Computed values

With HSE06, we obtain for YTaIr₂Sb₂ (110) (space group No. 31) (12.0 Å thick film) a calculated direct gap Eg,dir of 0.516 eV.